Calculated properties

According to DFT-r2SCAN, FeTe (space group P63/mmc) (remark: doubtful) has a lowest q = 0 optical phonon frequency ν_opt (minus sign if imaginary) of 65.76 cm⁻¹.

At the DFT-r2SCAN level, NaYIn2Br6 (space group R3) (+5.4% shear strain between [0001] and [11-20]) shows a lowest q = 0 optical phonon frequency ν_opt (minus sign if imaginary) of 22.98 cm⁻¹, a mean high-frequency relative permittivity of 3.711 and a mean long-wavelength refractive index of 1.926.

According to DFT-PBEsol, Ba2CaTaO6 (space group C2/m) has a lowest q = 0 optical phonon frequency ν_opt (minus sign if imaginary) of 45.07 cm⁻¹.

According to SOGGA11, NbPt2 (space group Immm) (-1.6% (001) biaxial strain) has a lowest q = 0 optical phonon frequency ν_opt (minus sign if imaginary) of 108.6 cm⁻¹.

According to DFT-PBEsol, K2SnSe3 (space group P-1) (-1% (001) biaxial strain) has a lowest q = 0 optical phonon frequency ν_opt (minus sign if imaginary) of 35.40 cm⁻¹, a mean high-frequency relative permittivity of 4.898 and a mean long-wavelength refractive index of 2.213.

According to MACE-MPA-0+D3(BJ) (machine-learned potential), CaZn3O4 (space group R-3m) has a lowest q = 0 optical phonon frequency ν_opt (minus sign if imaginary) of 88.41 cm⁻¹.

At the PET-OMAD-S+D3(BJ) (machine-learned potential) level, KAsF6 (space group R-3) shows a lowest q = 0 optical phonon frequency ν_opt (minus sign if imaginary) of 55.15 cm⁻¹.

At the HISS level, Ti3NbMoAl (space group I4/mmm) shows a lowest q = 0 optical phonon frequency ν_opt (minus sign if imaginary) of -200.5 cm⁻¹.